Computed values

r2SCAN on r2SCAN+rVV10 geometries predicts that a surface N atom (bonded to H and Si, and to Hf of the adsorbate; donating an H bond to N; 0.1 Å above the adsorbate-free surface's top heavy atom) beside the adsorbed product of the step N-H* + HfCp(NMe2)3 → N-Hf(C5H5)(NMe2)2* + HNMe2 on Si3N4(0001) (β phase, NH2: 6.0 nm⁻², NH: 6.0 nm⁻²) (surface concentration Γ = 0.67 nm⁻²) (remark: the product may have lower forms) has a ground-state Bader charge of N of -1.80 e and a Q_Bader of N (final state, incl. core-hole charge) of -1.48 e.